| Formula | Case | Method | Remark | Result |
|---|---|---|---|---|
| CH4 adsorbed on Si(100)-(2×1), with one Br on each dimer atom | coverage 0.85 per nm², intact | ωB97M-V//r2SCAN+rVV10 | not checked against measurements | adsorption energy E_ads (negative = exothermic) -0.14 eV |
| SiH3(NMe2) adsorbed on bare InAs(110) | molecular adsorbate, areal density 0.64 nm⁻² | r2SCAN+rVV10 | this method missed its lab check | adsorption energy E_ads (negative = exothermic) -1.00 eV |
| octafluorocyclobutane adsorbed on a free monolayer of WS2 | molecular adsorbate, areal density 0.72 nm⁻² | rev-vdW-DF2//r2SCAN+rVV10 | not checked against measurements | adsorption energy E_ads (negative = exothermic) -0.27 eV |
| ZnEt2 adsorbed on Ge(111), with one H on each top Ge atom | molecular adsorbate, areal density 0.80 nm⁻² | rev-vdW-DF2//r2SCAN+rVV10 | not checked against measurements | adsorption energy E_ads (negative = exothermic) -0.36 eV |
| N₂O on Rh(111) with 2.5 Me-amd nm⁻² preadsorbed | 1.57 nm² cell, Me-amd: N,N'-dimethylacetamidinate | RPBE//rev-vdW-DF2 | the same calculation in rev-vdW-DF2 missed its lab check on clean surfaces | E_ads (negative if bound) 0.22 eV |
| RuOF4 adsorbed on Ru(0001) precovered with 7.9 NH per nm² | 1.02 nm² cell | RPBE//rev-vdW-DF2 | the same calculation in rev-vdW-DF2 missed its lab check on clean surfaces; the layer rearranges into a higher form than its reference, and a lower one may exist | E_ads (negative if bound) -2.18 eV; ΔE_ads relative to the clean surface (positive = weaker adsorption) 0.81 eV |
| Al(C₂H₅)I₂ on the Al/Cu-terminated (101) facet of the θ phase of CuAl₂ | - | optB88-vdW//rev-vdW-DF2 | the same calculation in rev-vdW-DF2 missed its lab check; some starts fell apart, so it may be short-lived | E_ads (negative if bound) -1.87 eV; formation energy taking Al(s), CH₄(g), HI(g) and H₂(g) as the reference states -2.63 eV |
| Si₃H₈ on Si-terminated NiSi₂(111) with a preadsorbed PF₃ density of 1.7 × 10¹⁴ cm⁻² | lateral cell area: 1.15 nm² | r2SCAN+rVV10//rev-vdW-DF2 | the same calculation in rev-vdW-DF2 missed its lab check on clean surfaces | E_ads (negative if bound) -0.56 eV; ΔE_ads relative to the clean surface (positive = weaker adsorption) -0.05 eV |